{"compound": "adsorbate-free Rh(111)", "system": "O atom (bonded to C, and to Rh of the surface) of intact adsorbed EtCOOH, areal coverage of 1.01 per square nanometer", "method": "PBEsol ΔSCF on r2SCAN+rVV10 geometries", "remark": "not checked against measurements", "core-level O 1s binding-energy shift (relative to O bonded to C in gaseous EtCOOH, after adding the adsorbate-free surface's work function) [eV]": -0.70}
{"compound": "TiN(001)/a-ZrO2/TiN(001) stack", "system": "O atom (bonded to 3 Zr at 2.06 to 2.21 Å; 4.3 Å into the amorphous ZrO2 from the electrode's outer plane) in a stack", "method": "r2SCAN ΔSCF", "remark": "atoms' shifts narrowly missed their lab check; one small model of the interface; the stack has a lower, rebuilt form; the shift's zero is unsure by a few tenths of an eV", "O 1s core-level shift with respect to the mean binding energy in a-ZrO2 3–5.5 Å from the metal [eV]": 0.12}
{"compound": "amorphous SiO2 film with TiN(001) top and bottom electrodes and 1.7 × 10¹⁴ cm⁻² of extra oxygen", "system": "O atom (bonded to 1 Si at 1.63 Å and 1 Ti at 1.89 Å with an angle of 103°; 3.0 Å from the defect's centre; 2.1 Å into the amorphous SiO2 from the electrode's outer plane) at C on O's site (2.7 Å into the amorphous SiO2 from the electrode's outer plane) in a stack", "method": "r2SCAN ΔSCF", "remark": "atoms' shifts narrowly missed their lab check; one small model of the interface; atoms move off their sites", "O 1s core-level shift (CLS) referenced to the same atom in the defect-free cell [eV]": -2.29}
{"compound": "beta-Ga2O3", "space_group": "C2/m", "system": "interstitial C, charge +4, atom: O with 1 C at 1.29 Å and 1 Ga at 2.14 Å, 1.3 Å from the defect", "method": "r2SCAN ΔSCF", "remark": "such values missed their lab check", "O 1s BE shift referenced to the same crystallographic site in the pristine host [eV]": 4.22, "O 1s BE shift referenced to the mean over O sites in the pristine host [eV]": 4.00, "O 1s BE shift due to initial-state effects, relative to the same lattice site in the pristine bulk [eV]": 3.81, "screening contribution to the O 1s binding-energy shift with respect to the corresponding site in the pristine crystal [eV]": 0.41}